compound; space group; theory; electron effective mass [mₑ]
K4P3Br3; Cm; rev-vdW-DF2; 1.08